Calculated properties

Formula	Space group	Functional	Result
BaSrAu2As2	P-3m1	r²SCAN+rVV10	Sr quadrupolar coupling magnitude 2.02 MHz; Sr NQR frequency ν_NQR (highest line) 0.336 MHz; main component Vzz of the EFG tensor at As -17.3 ×10²¹ V/m²; As-site field-gradient asymmetry parameter 0.00; As quadrupolar coupling magnitude 130 MHz; As NQR frequency ν_NQR (highest line) 65.0 MHz
Sr8NiMn2N8	C2/m	DFT (r2SCAN)	Mn quadrupolar coupling magnitude 12.2 MHz; Mn NQR frequency ν_NQR (highest line) 3.63 MHz
Ba2La2NiW2O12	R-3m	r²SCAN+U	La quadrupolar coupling magnitude 49.3 MHz; La NQR frequency ν_NQR (highest line) 10.6 MHz; main component Vzz of the EFG tensor at Ni 0.014 ×10²¹ V/m²; Ni-site field-gradient asymmetry parameter 0.00; Ni quadrupolar coupling magnitude 0.054 MHz; Ni NQR frequency ν_NQR (highest line) 0.027 MHz
NaLi2TlI4	I-42m	r²SCAN+rVV10	I quadrupolar coupling magnitude 120 MHz; I NQR frequency ν_NQR (highest line) 34.5 MHz